{"formula": "Al2O3 on Si(001)", "case": "O atom (bonded to 2 Si at 1.74 to 1.75 Å and 1 Al at 2.05 Å; 3.2 Å from the defect's centre; 0.1 Å into the amorphous Al2O3 from the interface) at an O vacancy (charge +2; 2.8 Å into the amorphous Al2O3 from the interface) in a stack", "xc": "PBEsol ΔSCF on HSE06 geometries", "remark": "atoms' shifts narrowly missed their lab check; one small model of the interface; includes a wider rearrangement of the stack", "final-state term of ΔEB(O 1s) relative to the same atom in the defect-free model [eV]": -0.09}
{"formula": "a-SiO2 on a-InGaZnO4 (model 2)", "case": "O atom (bonded to 2 Si at 1.72 to 1.73 Å and 1 In at 2.19 Å; 4.6 Å from the defect's centre; 0.3 Å into the amorphous SiO2 from the interface) at an O vacancy (charge +2; 2.9 Å into the amorphous SiO2 from the interface) in a stack", "xc": "PBEsol ΔSCF on HSE06 geometries", "remark": "atoms' shifts narrowly missed their lab check; one small model of the interface; includes a wider rearrangement of the stack; atoms move off their sites", "final-state term of ΔEB(O 1s) relative to the same atom in the defect-free model [eV]": 0.22}
{"formula": "HfO2 on (001) silicon", "case": "O atom (bonded to 3 Hf at 1.95 to 2.78 Å; 2.6 Å from the defect's centre; 7.2 Å into the amorphous HfO2 from the interface) at an O vacancy (charge +2; 5.3 Å into the amorphous HfO2 from the interface) in a stack", "xc": "PBEsol ΔSCF on HSE06 geometries", "remark": "atoms' shifts narrowly missed their lab check; one small model of the interface; includes a wider rearrangement of the stack; atoms move off their sites; the defect has rebonded away from its first site", "screening contribution to the O 1s binding-energy shift with respect to the average inside the a-HfO2 without the defect [eV]": -0.07}
{"formula": "hydroxylated wurtzite ZnO(0001), with 5.6 bridging OH per nm²", "case": "O atom (in HO2; bonded to O, and to 2 Zn of the surface) of the adsorbed product of the step OH* + H2O2 → OOH* + H2O, coverage 0.92 per nm²", "xc": "r2SCAN ΔSCF on r2SCAN+rVV10 geometries", "remark": "the slab has an unscreened polarization field; the product may have lower forms; less sure, as electrons probably drifted into a level that the hole pulls down", "relaxation contribution to the O 1s chemical shift with respect to the substrate peak [eV]": 0.62}
{"formula": "cation-terminated In0.5Ga0.5As(001)/Al2O3 heterostructure", "case": "O atom (bonded to 1 Al at 1.81 Å, 1 Ga at 1.97 Å and 1 In at 2.15 Å; 5.0 Å from the defect's centre; 0.2 Å into the amorphous Al2O3 from the interface) at an O vacancy (charge +2; at the interface) in a stack", "xc": "PBEsol ΔSCF on HSE06 geometries", "remark": "atoms' shifts narrowly missed their lab check; one small model of the interface; the alloy is an ordered stand-in", "screening contribution to the O 1s binding-energy shift with respect to the average inside the a-Al2O3 without the defect [eV]": -1.46}